DFT results

## sphalerite ZnTe, H_i–H_i complex, charge 0, nearly D2d symmetry
PBEsol at r2SCAN's lattice results
H-H bond distance at the defect in a 64-site cell with one k-point: 0.774 Å